DFT results

We ran r2SCAN meta-GGA on CsLu2CuS4 (space group Cmcm) and found that its hole effective mass along the a axis is 0.82 m_0, its hole effective mass along [001] is 2.3 m_0 and its m_h* (∥ b) is 4.9 m_0. We ran r2SCAN meta-GGA on tetragonal SrC2 (space group No. 139) and found that its m* of holes parallel to the (001) plane is 3.8 m_0 and its hole effective mass along [001] is 2.2 m_0.